[r2SCAN] monoclinic Na2MnNiO4 [P2/m], neutral Mn antisite on the Ni site, 32-atom cell, from the pure elements (remark: doubtful: two programs disagree under PBEsol): formation energy = -1.75 eV
[PBEsol+D3(BJ)] La2AgGa10 [C2/m], neutral Ga vacancy (site 3 of 4), 26-atom cell: average DOS within approximately ±0.4 eV of the Fermi level = 0.342 states/eV per atom
[BEEF-vdW] rhombohedral WSiC2 [R3m], Sb atom occupying a W lattice site (site 2 of 4), 6.25% Sb: average DOS within approximately ±0.4 eV of the Fermi level = 0.340 states/eV per atom
[PBEsol] ScBN2 [C2/m], (001) surface, 4.9 Å film: surface formation energy = 0.49 J/m2
[SevenNet-l3i5 (machine-learned potential)] hexagonal ZrCu2Ga [P63/mmc], Nb atom occupying a Zr lattice site, 1 in 8: substitution energy E_sub = 1.08 eV
[PBEsol] Fe5Co2Ni [I4/mmm], neutral Co vacancy, 32-atom cell: mean outward displacement of first-shell atoms from the defect site = -0.087 Å, largest displacement of a host atom = 0.087 Å
[vdW-DF-C09] Ge3P4 [P-43m], In substituting for Ge, 1 in 24 (remark: doubtful: it includes the strain energy of another functional's geometry): substitution energy E_sub = 0.55 eV
[PBEsol] hexagonal U2N3, (10-11) facet, 8.3 Å film: average DOS within approximately ±0.2 eV of the Fermi level = 1.393 states/eV per atom, spin polarisation near the Fermi level = 79.14 %, largest local magnetic moment (spin contribution) = 1.205 Bohr magnetons
[r2SCAN] orthorhombic Ta4GaTe2Se2S4 [Imm2]: average DOS within approximately ±0.4 eV of the Fermi level = 0.282 states/eV per atom
[PBEsol] hexagonal VSn [P6/mmm], (10-11) facet, 7.6 Å film: electron work function = 4.44 eV
[SevenNet-0 (machine-learned potential)] MgScNi4 [F-43m], neutral Mg vacancy, 24-atom cell, from the pure elements: formation energy = 1.54 eV
[rVV10] monoclinic HfMoSn2Se8 [C2/m] (remark: not the ground state): E_f = -0.51 eV/atom
[r2SCAN+D3(BJ)-ATM] TiSn4S5Se5, neutral Se vacancy (site 1 of 5) in a sheet, 30-atom cell: calculated largest energy gap near the Fermi level = 0.493 eV, calculated gap between the highest occupied and lowest unoccupied levels = 0.493 eV
[PBEsol] cubic Cs2GeBr6 [Fm-3m], (1 1 1) facet, 12.3 Å film: surface formation energy = 0.07 J/m2
[HSE06] monoclinic Li4SeO5 [C2/c], (0 0 1) facet, 7.8 Å film: calculated band gap = 4.89 eV
[revTPSS] CoPdNi2Si4 [Pm] (remark: doubtful: it includes the strain energy of another functional's geometry): E_f = -0.58 eV/atom
[MACE-MPA-0 (machine-learned potential)] rhombohedral Mg2CdZnTe4 [R3m], neutral Te vacancy (next to 1 Cd and 3 Zn), 32-atom cell, from the pure elements: formation energy = 2.63 eV
[r2SCAN+rVV10] monoclinic Ni2AlP [P21/c], (0 1 0) facet, 13.6 Å film: electron work function = 4.80 eV
[HISS] monoclinic NaYCoWO6 [P21]: calculated largest energy gap near the Fermi level = 4.398 eV, calculated gap between the highest occupied and lowest unoccupied levels = 4.398 eV, largest local magnetic moment (spin contribution) = 2.710 Bohr magnetons
[r2SCAN+D3(BJ)] triclinic In2PAs [P1], neutral In vacancy (site 4 of 4), 32-atom cell: calculated largest energy gap near the Fermi level = 0.651 eV, calculated gap between the highest occupied and lowest unoccupied levels = 0.000 eV
[HSE06] tetragonal Sc2PdCu [P4/mmm]: average DOS within approximately ±0.4 eV of the Fermi level = 0.555 states/eV per atom
[SevenNet-0 (machine-learned potential)] monoclinic Zr2TiSe3Te3 [Cm] (remark: doubtful: it includes the strain energy of another functional's geometry): E_f = -1.05 eV/atom
[HSE06] tetragonal HgZn2SSe2 [I-4m2]: mean atomic volume = 23.9 Å3/atom
[r2SCAN] hexagonal Y3MnAl3Ge2 [P-62m], (10-10) facet, 11.9 Å film (remark: not the ground state): mean nearest-neighbour (NN) spacing = 2.742 Å, geometric slab thickness excluding atomic radii = 10.87 Å, minimum interatomic distance = 2.638 Å
[r2SCAN+rVV10] hexagonal MoRu2Co [P-6m2], (11-20) facet, 6.7 Å film: electron work function = 4.27 eV
[LDA] rhombohedral Ti7Cr6 [R-3m] (remark: doubtful: it includes the strain energy of another functional's geometry): E_f = 0.01 eV/atom
[r2SCAN] tetragonal Li2SrSiO4 [I-42m], neutral native O interstitial, 32-atom cell: largest displacement of a host atom = 0.878 Å
[PBEsol] trigonal Rb2NbF6 [P-3m1], Cl atom occupying a F lattice site, 1 in 18: average DOS within approximately ±0.4 eV of the Fermi level = 0.886 states/eV per atom
[r2SCAN+rVV10] hexagonal Ag2V3S6Te [P-62m] (remark: doubtful: it includes the strain energy of another functional's geometry): E_f = -0.92 eV/atom
[PET-OMat-S (machine-learned potential)] tetragonal CoNiPt2 [P4/mmm]: mixing enthalpy with respect to P4/mmm CoPt and P4/mmm NiPt = 5.069 meV per atom
[r2SCAN] CoRhF6 [R-3], (11-20) surface, 12.4 Å film: VBM depth below vacuum = 7.77 eV
[r2SCAN] brownmillerite Sr2In2O5, Ti atom occupying an In lattice site (6-fold site), 1 in 8: substitution energy E_sub = -4.06 eV